First-principles data

1. baddeleyite-type hafnia, zirconium substitutional on hafnium complexed with an yttrium substitutional on hafnium (ZrHf–YHf), charge 0, spin 1/2, about C1 symmetry, nucleus: Hf with 7 O at 2.05 to 2.18 Å, 2.16 Å from the atom with the most spin: r2SCAN on HSE06 geometries (remark: the isotropic part lacks core polarization) isotropic component of the ¹⁷⁷Hf hyperfine tensor -16.3 MHz, ¹⁷⁷Hf anisotropic hyperfine parameter b (A∥ = a + 2b) -0.51 MHz
2. nitrogen-containing SiO2 on the ±(0001) surfaces of 4H-SiC, Si atom (bonded to 1 H at 1.46 Å, 2 O at 1.62 to 1.65 Å and 1 N at 1.72 Å; bonded to the added H; 1.8 Å into the amorphous SiO2 from the interface at the Si face (0001) of 4H-SiC) at an O vacancy with added H (charge 0; spin moment 1 μB; 1.6 Å into the amorphous SiO2 from the interface at the Si face (0001) of 4H-SiC) in a stack: r2SCAN ΔSCF on HSE06 geometries (remark: atoms' shifts narrowly missed their lab check; one small model of the interface; the mean of any spin-split line; a lower structure may be missing; the frozen core made Si's shifts 12% too large in test molecules) Si 2p CLS vs. the same atom with the defect absent -0.61 eV
3. a-Ga-Zn-O (cation ratio Ga:Zn = 2:1), O atom (of a hydroxyl; neighbours Ga at 1.89 Å (which has 5 O), Zn at 1.95 Å (4 O); H at 0.968 Å; 0.97 Å from the defect) at interstitial H (charge +1; as a hydroxyl; nearest metals Zn at 2.4 Å, Ga at 2.4 Å, Ga at 2.6 Å, Zn at 2.6 Å and Ga at 2.8 Å), 1 eV broadening, energy scale calibrated to ZnO's measured peak: r2SCAN with half a core hole (remark: not checked against measurements; a learned potential made the glass; includes a lasting rearrangement of the glass) X-ray absorption cross-section σ at O K-edge peak 1 of 2 1.66 Mb, σ_peak (O K-edge, 2nd of 2 peaks) 0.77 Mb
4. bare Pt(111), ordered monolayer of the amine C18H39N (R-NH2 → RNH2*, R = octadecyl): r2SCAN+rVV10 on rev-vdW-DF2 geometries (remark: this kind of calculation missed its lab check) most stable coverage by energy per molecule (among 3.75, 4.28 and 5) 3.75 molecules/nm²
5. amorphous In-Ga oxide (In:Ga = 1:2), O atom (bonded to 1 In and 2 Ga; 3.52 Å from the defect) at an O vacancy holding one H (charge -1; as H on metal; the missing O was bonded to 3 Ga; nearest metals Ga at 2.0 Å, Ga at 2.0 Å, Ga at 2.6 Å, In at 3.2 Å and Ga at 3.3 Å): HSE06 on r2SCAN geometries (remark: such values missed their lab check; a learned potential made the glass; metals trap two of the electrons, and in HSE06 such forms are almost never as stable as charge +1) ¹⁷O quadrupolar coupling constant C_Q 6.32 MHz
6. single Bi adatom at a close-packed step on vicinal V(110): transition-state theory on r2SCAN+rVV10 with PBEsol's prefactor (remark: this method missed its lab check on barriers; the search for paths was incomplete; the adatom is metastable, as it's lower once it enters or rearranges the surface) hop frequency per pathway along the bottom of the step at 25 °C 500000 s⁻¹, hop frequency per pathway along the bottom of the step at 100 °C 9.9e+06 s⁻¹, hop frequency per pathway along the bottom of the step at 250 °C 3e+08 s⁻¹, hop frequency per pathway along the bottom of the step at 400 °C 2e+09 s⁻¹
7. the gas-phase abstraction Ru(dmbd)(CO)3 + O → Ru(CH3C(CH2)C(CH2)CH2)(CO)3 + OH, dmbd: 2,3-dimethylbutadiene: PBE0-D3(BJ)//ωB97X-D3(BJ) (remark: the same calculation in ωB97M-V missed its lab check on activation energies; the saddle lies below the separated products) 298 K activation enthalpy for the triplet channel measured from the separated-reactant asymptote -84.2 kJ mol⁻¹
8. a-InGaZnO (In:Ga:Zn = 1:1:2), Zn atom (neighbours O at 1.92, 1.94 and 2.07 Å; H at 1.62 Å; nearest metal Zn at 2.73 Å; 1.62 Å from the defect) at an O vacancy holding one H (charge -1; as H on metal; the missing O was bonded to 1 In, 1 Ga and 2 Zn; nearest metals In at 2.0 Å, Zn at 2.0 Å, Zn at 2.1 Å, Ga at 2.2 Å and Zn at 3.4 Å): LAK ΔSCF on r2SCAN geometries (remark: not checked against measurements; a learned potential made the glass; metals trap two of the electrons, and in HSE06 such forms are almost never as stable as charge +1; without the cell's charged background, about 0.2 eV higher per unit of positive charge) Zn 2p core-level shift (CLS) from the mean Zn binding energy in the pristine film 0.17 eV
9. a-In-Zn-O (cation ratio In:Zn = 1:2), In atom (bonded to 6 O; 2.64 Å from the defect) at interstitial H (charge +1; as a hydroxyl; nearest metals Zn at 2.3 Å, Zn at 2.5 Å, Zn at 2.5 Å, In at 2.6 Å and Zn at 2.7 Å): HSE06 on r2SCAN geometries (remark: such values missed their lab check, which had only other elements; a learned potential made the glass) C_Q(¹¹⁵In) -338 MHz
10. a single Fe adatom on Si(100)-(2×1), with one Cl on each dimer atom: rev-vdW-DF2 (remark: the same calculation in r2SCAN+rVV10 missed its lab check on metal adatoms; the adatom is metastable, as it's lower once it enters or rearranges the surface; it lies within the top layers, so is no ordinary adatom) adatom binding energy relative to the free atom (negative = bound) -3.226 eV
11. beta-Si3N4 in P63/m, C on Si's site next to Ti on Si's site, charge -3, spin 1/2, about C1 symmetry, nucleus: Si with 4 N at 1.70 to 1.76 Å, 2.95 Å from the atom with the most spin: HSE06 ∫(ρ↑ − ρ↓) dV over the atom's Voronoi cell 0.002 electrons, spin-up minus spin-down s occupation in the atom's PAW sphere 0.001 electrons, site-projected net spin of p character (PAW sphere) 0.001 electrons
12. (Zn, Nb) co-doped BaZrO3 perovskite (1 Zn and 2 Nb on Zr sites per 8 f.u.), lowest arrangement found, stress-free, space group P4/m, pseudocubic axes a ≤ b ≤ c: PBEsol on r2SCAN+rVV10 geometries (remark: this method missed its lab check; its symmetry isn't settled) ion-clamped dielectric constant in the a direction 5.09, high-frequency relative permittivity ε_∞ in the b direction 5.08, high-frequency dielectric constant along c 5.08
13. rutile (titanium dioxide), oxygen vacancy complexed with a gallium substitutional on titanium (VO–GaTi), charge 0, spin 1/2, about C1 symmetry, nucleus: Ti with 6 O at 1.84 to 2.06 Å, 2.82 Å from the atom with the most spin: HSE06 (remark: the defect's images may have set the spin's place) ∫(ρ↑ − ρ↓) dV over the atom's Voronoi cell 0.087 electrons, spin-up minus spin-down s occupation in the atom's PAW sphere 0.001 electrons, N_d↑ − N_d↓ in the atom's PAW sphere 0.087 electrons
14. amorphous In-Ga oxide (In:Ga = 1:1), In atom (bonded to 5 O; 3.54 Å from the defect) at an O vacancy holding one H (charge -1; as H on metal; the missing O was bonded to 1 In and 2 Ga; nearest metals Ga at 1.7 Å, In at 2.0 Å, Ga at 3.0 Å, Ga at 3.5 Å and Ga at 3.5 Å): r2SCAN (remark: such values missed their lab check, which had only other elements; a learned potential made the glass; it may ionize in a larger cell; metals trap two of the electrons, and in HSE06 such forms are almost never as stable as charge +1; includes a lasting rearrangement of the glass) C_Q(¹¹⁵In) -206 MHz, η_Q 0.65
15. bare (0001)-oriented Ru, band of the Ru-O stretch of O bonded to C and Ru (2 modes per cell) at the reacting site after the step W(CO)6 → W(CO)5* + CO*, 1.0 nm² cell: r2SCAN+rVV10 (remark: such values missed their lab check in r2SCAN+rVV10; the product may have lower forms) intensity-weighted mean harmonic frequency 321 cm^-1
16. cubic gallium arsenide, hydrogen in an interstitial position complexed with a copper substitutional on gallium (H_i–Cu_Ga), net spin 1 μB at charge 0 and 0 μB at charge -1: HSE06 (remark: such barriers missed their lab check, and real ones can be far lower) height of the crossing point above the initial-state minimum in the configuration coordinate diagram, electron capture at q = 0 2.32 eV
17. a-Ga2O3, O atom (bonded to 3 Ga at 1.86 to 1.90 Å) (the 3rd highest in coupling of 4 such), defect-free, quenched sample 7: HSE06 on r2SCAN geometries (remark: such values missed their lab check; a learned potential made the glass) ¹⁷O quadrupolar coupling constant C_Q 6.02 MHz
18. 4H-silicon carbide, carbon vacancy complexed with a scandium substitutional on silicon (VC–ScSi), 4H polytype, charge -1, on the C site with 4 Si at 1.88 to 1.90 Å and the Si site with 4 C at 1.88 to 1.89 Å, atom: Si with 3 C at 1.90 to 1.91 Å, 1.9 Å from the defect: PBEsol ΔSCF on r2SCAN geometries (remark: such values missed their lab check; the ground state's spin is unsure; the frozen core may make Si's shifts 10 to 20% too large) Si 2p BE shift referenced to the same crystallographic site in the pristine host -1.33 eV, Si 2p XPS chemical shift vs. the mean of all silicon sites in the defect-free crystal -1.31 eV
19. TaSi2 (tantalum disilicide) in P6_222, migration of the hydrogen interstitial: r2SCAN (remark: not checked against measurements) [001] migration barrier ΔE_mig without zero-point vibrational energy (ZPVE) 0.42 eV, energy barrier to diffusion along [001] with zero-point correction 0.41 eV
20. reaction Ir(cod)(Cp)* → Ir(Cp)* + cod* on Ir(211) precovered with 7.7 NH per nm², 1.82 nm² cell, cod: 1,5-cyclooctadiene: RPBE//rev-vdW-DF2 (remark: an adsorbate's ring lies on the surface, and has nearly left its metal; DFT didn't follow the whole path; the reactant is unbound in this method, so this means little) forward barrier E_a,fwd, referenced to the adsorbed reactant 0.20 eV
21. the reaction CH3CH2I* → C2H5* + I* on Rh(111) precovered with 9.9 F per nm², 1.01 nm² cell: RPBE//rev-vdW-DF2 (remark: any barrier to entering the layer is left out) transition-state energy referenced to the vapor-phase reactant 0.17 eV
22. CoCp2 adsorbed on bare GaN(10-10), coverage 1.01 per nm², intact: RPBE-D3//r2SCAN+rVV10 (remark: not checked against measurements; partly dissociated, with a bond stretched by over 18%) binding energy to the surface (negative if bound) -1.39 eV
23. amorphous Ga-Zn oxide (Ga:Zn = 5:1), H atom (of a hydroxyl; nearest O at 0.989 and 1.75 Å; its O has Ga at 1.88 Å (which has 5 O), Ga at 2.07 Å (5 O)) at interstitial H (charge -1; as a hydroxyl; nearest metals Ga at 2.3 Å, Ga at 2.6 Å, Ga at 2.7 Å, Zn at 3.0 Å and Ga at 3.2 Å): HSE06 on r2SCAN geometries (remark: such values missed their lab check, which had only other elements; a learned potential made the glass; metals trap two of the electrons; includes a lasting rearrangement of the glass) C_Q (e²qQ/h) of ²H 0.227 MHz, η_Q 0.03
24. a-La2O3/a-SiO2 interface with a nearby oxygen vacancy, 2.9 Å into the amorphous La2O3 from interface 2, at a site bonded to 4 La, Fermi level at the VBM of amorphous La2O3, against O2 molecules: HISS (remark: one site in one model; includes a wider rearrangement of the stack; not converged with the cell's size; not checked against measurements) formation energy of the defect with charge q = 0 6.45 eV
25. amorphous In-Zn oxide (In:Zn = 5:1), O atom (neighbours Zn at 1.94 Å (which has 4 O), Zn at 1.98 Å (4 O), In at 2.21 Å (6 O), In at 2.26 Å (5 O); 2.57 Å from the defect) at interstitial H (charge -1; as H on metal; nearest metals Zn at 1.7 Å, In at 2.0 Å, Zn at 2.5 Å, Zn at 3.2 Å and In at 3.3 Å): r2SCAN ΔSCF (remark: not checked against measurements; a learned potential made the glass; usually not the lowest form at this charge; without the cell's charged background, about 0.2 eV higher per unit of positive charge) O 1s core-level shift (CLS) from the mean O binding energy in the pristine film -0.25 eV
26. Ti2AlC in P6_3/mmc, indium substitutional on titanium (InTi): RPBE on r2SCAN geometries (remark: not checked against measurements) solution energy of In relative to bulk In and bulk Ti 3.39 eV
27. a single Ru adatom on α-cristobalite SiO2(101) with 4.9 Cl per nm², unreacted with the surface: rev-vdW-DF2 (remark: the same calculation in r2SCAN+rVV10 missed its lab check; may include a change of the surface itself; rests on an intact structure that is metastable against reacting with the surface) E_bind vs. free atom (> 0 if bound) 1.10 eV
28. free-standing ZrO2 slab (parent phase: tetragonal P42/nmc, orientation: (001), cation layers: 6), indexed on a 3.6 × 3.6 × 5.2 Å cell, with 1 × (O replaced by 2 F) on each face per 26 Å² cell: r2SCAN on r2SCAN+rVV10 geometries (remark: not checked against measurements; the film left that phase as it relaxed, and what it became depends on the search) excess energy normalised to surface area, averaged over both sides, taking the crystal and free HF and H2O at 0 K as zero -0.307 J/m2, E_form referenced to monoclinic P21/c bulk and free molecular HF and H2O at 0 K -2.7 meV per cation
29. MoOCl2–O bond-breaking step MoO2Cl2* → MoOCl2* + O* on Si-terminated Mo3Si(110) with 7.4 CH3 nm⁻² preadsorbed, 1.35 nm² cell: harmonic transition-state theory on optB88-vdW//rev-vdW-DF2 (remark: the same calculation in rev-vdW-DF2 missed its lab check on clean surfaces' barriers; the layer has a lower arrangement that the search missed; the barrier may be far too high, as the path may not begin at the reactant's lowest pose; the layer rearranges into a higher form than its reference, and a lower one may exist; the barrier may be far too high, as the top wasn't joined to the reactant; no saddle, as the path falls straight to the products; may be too fast, as any rise to the separated fragments isn't counted) log10 of the unblocked reaction probability per gas-surface encounter at 300 °C (no blocking by the layer) -2.5
30. orthorhombic antipolar ZrO2 (space group No. 61, Pbca) containing magnesium on 6.25% and tungsten on 6.25% of its cation sites, stress-free, one quasi-random Zr28Mg2W2O64 cell: r2SCAN+rVV10 Q_Bader(Mg), mean 1.78 e, Q_Bader(Zr), mean 2.69 e, Q_Bader(W), mean 3.15 e, Q_Bader(O), mean -1.33 e
31. reaction Co(CH3CH(CH3)NC(CH2)NCH(CH3)CH3)(iPr-amd)* → Co(iPr-amd)* + CH3CH(CH3)NC(CH2)NCH(CH3)CH3* on Co/Si-terminated CoSi2(110), iPr-amd: N,N'-diisopropylacetamidinate: harmonic transition-state theory on rev-vdW-DF2 (remark: this method missed its lab check on barriers; no saddle was found on the path) base-10 logarithm of the forward reaction rate constant in s⁻¹ at 200 °C 11.0, base-10 logarithm of the forward reaction rate constant in s⁻¹ at 300 °C 11.4, base-10 logarithm of the forward reaction rate constant in s⁻¹ at 400 °C 11.6, log10(k_rev/s⁻¹) at 300 °C, per site at unit coverages -12.0
32. InGaZnO4 (amorphous), reaction In-O + H2S → In-SH + H-O of one molecule with one In-O bond, at one 2.12 Å bond picked as typical, with the attacked In bonded to 5 O, and the leaving O to 4 In at angles of 90°, 99° and 117° to the bond, with the molecule beside it, before it reacts: r2SCAN+rVV10 (remark: a learned potential made the glass; other bonds change too) q_Bader(attacked In) 1.90 e, AIM charge on the departing oxygen atom -1.27 e, partial charge (Bader) on the molecule's S 0.15 e, Bader charge of the transferred hydrogen -0.09 e